First-principles data

SrMgAl [No. 44] was studied in DFT (r2SCAN), where its Mg local moment equals 0.03 μB.

Na2IrH2F8 [No. 12] was studied in DFT (r2SCAN), where its Ir local moment equals 0.51 μB.

Within DFT (r2SCAN), MgNi2 [No. 227] is found to have a Ni local moment of 0.33 μB.

Co2Ni3Rh2 [No. 12] was studied in DFT (r2SCAN), where its Co local moment equals 2.14 μB and its Rh local moment equals 0.77 μB.

VFe [Pm-3m] was studied in DFT (r2SCAN), where its V local moment equals -1.32 μB and its Fe local moment equals 2.46 μB. When it is measured, the ordered moment is 0.91 μB (for Fe, ordered alloy, average Fe moment).

Within DFT (r2SCAN), Y3VCo8 [No. 160] is found to have a V local moment of -1.28 μB.

NiRhO2 [R-3m] was studied in r2SCAN+U, where its Ni local moment equals 1.42 μB, its Rh local moment equals -0.79 μB and its O local moment equals -0.11 μB.

Within DFT (r2SCAN), C40 vanadium digermanide [No. 181] is found to have a V local moment of 0.43 μB.

ScZrFe10 [No. 47] was studied in DFT (r2SCAN), where its Sc local moment equals -0.51 μB and its Zr local moment equals -0.67 μB.

Within DFT (r2SCAN), Ce3NS3 [No. 62] is found to have a N local moment of -0.05 μB.

KBaMnCl5 [No. 15] was studied in r2SCAN+U+rVV10, where its Mn local moment equals 4.34 μB.

EuTiO3Cl [No. 12] was studied in DFT (r2SCAN), where its Eu local moment equals 5.92 μB and its Cl local moment equals -0.04 μB.

NH4Ni(HCO2)Cl2 [No. 15] was studied in r2SCAN+U+rVV10, where its Ni local moment equals 1.66 μB and its Cl local moment equals 0.09 μB.

Within r2SCAN+rVV10, K3UPu2S6 [C2/m] is found to have a U local moment of 2.41 μB and a Pu local moment of 4.83 μB.

Y2NiAlSi [No. 44] was studied in DFT (r2SCAN), where its Y local moment equals 0.09 μB and its Ni local moment equals -0.11 μB.

BaRu2Xe5F22 [No. 69] was studied in DFT (r2SCAN), where its Ru local moment equals 1.61 μB.